Calculated properties

According to DD-RSH-CAM, a nitrogen dopant on an oxygen site in ordered Hf0.5Zr0.5O2 (P21) (an ordered alloy, on the 2a site with 2 Zr + 1 Hf + 1 O neighbours at a mean 2.21 Å) has a shortest N–Zr separation, defect charge -1 of 1.99 Å and a nitrogen displacement from the lattice site in the -1 charge state of 0.03 Å.